Simulation summary

With HSE06, we obtain for a V_Sn^{0} center (site 1 of 2) in Sn3Se4 (R-3m, rhombohedral) (28-atom cell, Se-rich) (remark: doubtful: it includes the strain energy of another functional's geometry) a formation energy of -0.41 eV. With r2SCAN, we obtain for a neutral Ti vacancy in TiAlNb2C4 (P-1) (32-atom cell, from the pure elements) a formation energy of 7.66 eV. Calculations on a neutral N vacancy (next to 6 Sc) in Sc2InGaN4 (R3m) (32-atom cell, from the pure elements) with r2SCAN yield a formation energy of 4.76 eV. Calculations on a neutral vanadium interstitial in V2CrGaO6 (R3, rhombohedral) (40-atom cell, from the pure elements) with PBEsol yield a formation energy of 1.87 eV. Calculations on a V_Nb^{0} center (16-fold site) in Nb4SiC2 (Cmcm, orthorhombic) (42-atom cell, from the pure elements) with r2SCAN+SOC (remark: doubtful: it includes the strain energy of another functional's geometry) yield a formation energy of 3.08 eV. With r2SCAN+D3(BJ), we obtain for a neutral P-on-Al antisite (site 2 of 4) in Al4PAs3 (Pmn21) (32-atom cell, from the pure elements) a formation energy of 3.16 eV. Calculations on a neutral Zn vacancy (next to 4 S) in Cd2ZnS2Se (R3) (48-atom cell, from the pure elements) with r2SCAN+rVV10+SOC (remark: doubtful: it includes the strain energy of another functional's geometry) yield a formation energy of 4.29 eV. Calculations on a neutral Te vacancy (site 2 of 5) in CdZn4Te5 (Cm) (30-atom cell, from the pure elements) with r2SCAN yield a formation energy of 2.61 eV. With PET-OMat-S (machine-learned potential), we obtain for a V_Zn^{0} center (next to 8 La) in CaLa2Zn3 (P4/mmm, tetragonal) (24-atom cell, from the pure elements) a formation energy of 1.17 eV. With PET-OMAD-S (machine-learned potential), we obtain for a V_Ag^{0} center (site 2 of 4) in Sr3MgAg8 (Cm, monoclinic) (36-atom cell, from the pure elements) a formation energy of 0.94 eV. Calculations on a V_Hf^{0} center in HfCuAl2 (P4/mmm, tetragonal) (32-atom cell, from the pure elements) with PBEsol yield a formation energy of 2.54 eV. Calculations on a neutral Pd-on-Pt antisite (site 1 of 2) in Pt4Pd5In4 (P-1) (26-atom cell, from the pure elements) with PBEsol yield a formation energy of -0.20 eV. With PET-OMat-S (machine-learned potential), we obtain for a V_P^{0} center in NaGeP (P6_3mc, hexagonal) (24-atom cell, from the pure elements) a formation energy of 1.40 eV. With HSE06, we obtain for a V_O^{0} center (site 5 of 5) in Sc2Zn2O5 (R3m, rhombohedral) (36-atom cell, from the pure elements) (remark: doubtful: it includes the strain energy of another functional's geometry) a formation energy of 5.35 eV. Calculations on a V_Ca^{0} center in Rb2CaZn2Se4 (C2/m, monoclinic) (36-atom cell, from the pure elements) with PBEsol yield a formation energy of 6.17 eV. Calculations on a V_Ir^{0} center (site 1 of 3) in La2Ir4CuGa3 (P-4m2, tetragonal) (30-atom cell, from the pure elements) with PET-MAD-S 1.6 (machine-learned potential) yield a formation energy of 1.14 eV.